Calculated properties

When an Asᵢ center in MgSe₈Zn₇ (F4̄3m) (chemically ordered alloy) is calculated with DD-RSH-CAM (remark: the guest may have taken a host atom's site), the distance between As and its nearest neighbor Se in the +3 charge state is 2.38 Å.